BaCa2RhIn (P4/mmm) by DFT (r2SCAN) -> nearest-neighbour Rh–In distance 2.69 Å, nearest-neighbour Ca–Rh distance 2.73 Å, nearest-neighbour Ba–Ca distance 3.83 Å
SrAuZn2In (Imm2, #44) by DFT (r2SCAN) -> L* 87, CIELAB a* -4, CIE b* 11, chroma C* 12
Ca2NiRhO6 (P21/c, #14) by r2SCAN+U -> n(Ni 3d) per atom summed over filled states 8.1, barycentre of the filled part of the Ni 3d band referenced to the valence band edge Ev -2.88 eV, n(Rh 4d) per atom summed over filled states 6.5, barycentre of the filled part of the Rh 4d band referenced to the valence band edge Ev -4.77 eV, n(O 2p) per atom summed over filled states 5.0, barycentre of the filled part of the O 2p band referenced to the valence band edge Ev -2.48 eV
MoMn4Zn (F-43m, #216) by DFT (r2SCAN) -> modulus of rigidity 83.4 GPa, Young's modulus 204 GPa, Poisson ratio (ν) 0.22, ρ_calc 8.18 g cm⁻³, B 123 GPa, elastic anisotropy index Aᵁ 0.07